Li2Al3Ag3 [#59], periodic 2/2 multilayer by optB86b-vdW -> calculated bandgap 0.0 eV
BiSbSe2Te, sheet, two layers, parallel, Se over Se by HSEsol -> calculated bandgap 1.1 eV
CdNiS2 [#156] by DFT (PBE) -> calculated bandgap 0.0 eV
HfZrW2N4 [P-6m2], 2 + 2 superlattice by DFT (PBE) -> calculated bandgap 0.0 eV